DFT results

Compound, System, Theory, Remark, Result
the aqueous cleavage of the Si-N bond of Si(NHSiH3)2(NH2)-NH2 (a cluster model of silicon nitride) by acid hydrolysis with H3O⁺, "3 further explicit waters, etchant at 1 mol/L, associative path", PBE0-D3(BJ)/SMD//B3LYP-D4, this method missed its lab check; the vibrations don't confirm a saddle; ωB97M-V's Si-N barriers are far below those from measured etch rates, "overall free-energy barrier ΔG‡ (25 °C, largest climb from the reactants or any earlier minimum) 30.2 kJ/mol; log10 k (Eyring, per bond, k in s⁻¹, 25 °C, 1 M etchant) 7.5"
"aqueous cleavage of the Si-O bond of Si-OH at a corner of the cube Si8O12, whose other corners bear H (a cluster model of SiO2) by HF with H3O⁺", "3 additional explicit water molecules, 1 M preassociated etchant, associative pathway", PBE0-D3(BJ)/SMD//B3LYP-D4, this method missed its lab check, "overall free-energy barrier ΔG‡ (25 °C, largest climb from the reactants or any earlier minimum) 74.5 kJ/mol; log10 of the per-bond transition state theory rate in s⁻¹ at 25 °C with 1 M preformed etchant complex -0.3"
Ti–N bond cleavage in Ti(OH)3-NHTi(OH)3 (a cluster model of an oxidized titanium nitride surface) by NH3 in aqueous solution, "plus 3 explicit H2O, etchant conc. 1 M, route beginning with attachment of the incoming group to the metal", ωB97M-V/SMD//B3LYP-D4, "this method missed its lab check; the metal has fewer neighbors than in many solids, so may react far more easily than its film; the metal may hold too few waters; ωB97M-V's barriers on metals are below measured ones; forms with a further bridge, which can be much lower, were left out", "overall free-energy barrier ΔG‡ (25 °C, largest climb from the reactants or any earlier minimum) 47.0 kJ/mol; log10 k (Eyring, per bond, k in s⁻¹, 25 °C, 1 M etchant) 4.6"
cleavage of the Ge–Ge bond in GeH(GeH3)(OH)-GeH3 (Ge cluster model) by F⁻ in aqueous solution, "3 more waters included explicitly, 1 mol dm⁻³ etchant, proceeds directly with no adduct", r2SCAN-D4/SMD//B3LYP-D4, this method missed its lab check; ωB97M-V's barriers for Ge and SiGe are far above those from measured etch rates, "overall free-energy barrier ΔG‡ (25 °C, largest climb from the reactants or any earlier minimum) 112.9 kJ/mol; log10 k (Eyring, per bond, k in s⁻¹, 25 °C, 1 M etchant) -7.0"